Calculated properties

[LDA on r²SCAN+rVV10 geometries] (21-30) 180° domain wall decorated with an aluminum vacancy in wurtzite AlN, IDB*, kink density 1 per 2.5 cells, wall displacement via kink migration, charge -3, wall coverage one defect per 82 Å² (remark: not checked against measurements; a lower path may be missing; uncorrected for its images' field, which can attract the wall): barrier for the wall to step through the defect (easier direction) = 0.246 eV, barrier for the wall to step through the defect (harder direction) = 0.256 eV, highest overall climb for the wall to pass the defect (easier direction) = 1.606 eV, highest overall climb for the wall to pass the defect (harder direction) = 1.802 eV
[r²SCAN on r²SCAN+rVV10 geometries] vacancy on the O sublattice at the 180° ferroelectric domain wall on (010) in polar orthorhombic (Pca2₁) HfO2, with the tetragonal pattern reversed and the polar layers in register, which is locally Pbca, charge +2, defect at (0.25, 0.25, 0.25) of the non-polar parent's cell, 4-fold O site, one defect per 53 Å² of wall, wall moving with oxygen staying in its cation tetrahedron (remark: not checked against measurements; a lower path may be missing; a lower form on the path isn't counted; a well on the path isn't counted; uncorrected for its images' field, which can attract the wall): barrier for the wall to step through the defect (easier direction) = 1.440 eV, barrier for the wall to step through the defect (harder direction) = 1.469 eV
[PBEsol on r²SCAN+rVV10 geometries] Y-doped 180° (100) domain wall (Y on the Hf site) in the polar orthorhombic Pca2_1 phase of Hf0.5Zr0.5O2, tetragonal pattern preserved, polar layers aligned, layered cation ordering alternating along c, charge state -1, defect at (0, 0, 0) in the nonpolar parent cell, one defect per 51 Å² of wall area, wall motion with O remaining inside its cation tetrahedron (remark: not checked against measurements; the fixed cell favours places midway through a step; depends on the cell's width; uncorrected for its images' field, which can attract the wall): barrier for the wall to step through the defect (easier direction) = 0.077 eV, barrier for the wall to step through the defect (harder direction) = 0.078 eV, highest overall climb for the wall to pass the defect (easier direction) = 0.348 eV, highest overall climb for the wall to pass the defect (harder direction) = 0.375 eV
[PBEsol on r²SCAN+rVV10 geometries] In_Al at the 180° domain wall parallel to (10-10) in hexagonal wurtzite AlN, inversion domain boundary of zigzag IDB* type, charge state 0, wall area per defect 185 Å², wall advancing as a flat plane (remark: not checked against measurements): barrier for the wall to step through the defect (easier direction) = 5.680 eV, barrier for the wall to step through the defect (harder direction) = 5.767 eV, highest overall climb for the wall to pass the defect (easier direction) = 5.832 eV, highest overall climb for the wall to pass the defect (harder direction) = 5.837 eV, barrier for the same area of wall without the defect = 5.594 eV
[r²SCAN on r²SCAN+rVV10 geometries] Yb in place of Al at the 180° domain wall on (11-20) in wurtzite AlN, the armchair inversion boundary, charge 0, one defect per 107 Å² of wall, wall moving held flat (remark: not checked against measurements): barrier for the wall to step through the defect (easier direction) = 1.868 eV, barrier for the wall to step through the defect (harder direction) = 1.868 eV, highest overall climb for the wall to pass the defect (easier direction) = 2.156 eV, highest overall climb for the wall to pass the defect (harder direction) = 2.156 eV, barrier for the same area of wall without the defect = 2.048 eV
[r²SCAN+rVV10] O_N at the 180° domain wall parallel to (21-30) in hexagonal wurtzite GaN, IDB*, kink density 1 per 2.5 cells, wall displacement via kink migration, charge +1, wall coverage one defect per 87 Å² (remark: not checked against measurements; uncorrected for its images' field, which can attract the wall): barrier for the wall to step through the defect (easier direction) = 0.965 eV, barrier for the wall to step through the defect (harder direction) = 0.966 eV, highest overall climb for the wall to pass the defect (easier direction) = 1.336 eV, highest overall climb for the wall to pass the defect (harder direction) = 1.368 eV
[HSE06 on r²SCAN+rVV10 geometries] P_N at the 180° domain wall parallel to (21-30) in hexagonal wurtzite AlN, IDB*, kink density 1 per 2.5 cells, wall displacement via kink migration, charge 0, wall coverage one defect per 82 Å² (remark: not checked against measurements): barrier for the wall to step through the defect (easier direction) = 0.832 eV, barrier for the wall to step through the defect (harder direction) = 0.849 eV, highest overall climb for the wall to pass the defect (easier direction) = 1.246 eV, highest overall climb for the wall to pass the defect (harder direction) = 1.286 eV, barrier for the same area of wall without the defect = 1.011 eV
[r²SCAN on r²SCAN+rVV10 geometries] Gd_Al at the 180° domain wall parallel to (10-10) in hexagonal wurtzite AlN, inversion domain boundary of zigzag IDB* type, charge state 0, wall area per defect 93 Å², wall advancing as a flat plane (remark: not checked against measurements): barrier for the wall to step through the defect (easier direction) = 3.325 eV, barrier for the wall to step through the defect (harder direction) = 3.423 eV, highest overall climb for the wall to pass the defect (easier direction) = 3.427 eV, highest overall climb for the wall to pass the defect (harder direction) = 3.464 eV, barrier for the same area of wall without the defect = 3.110 eV